Calculations on BaSrZnP2 in Cmc21 with r²SCAN+rVV10 yield an average electron effective mass of 0.37 mₑ.
Calculations on Tl4Dy3ScS8 in R-3m with r²SCAN+rVV10 yield an average electron effective mass of 0.93 mₑ.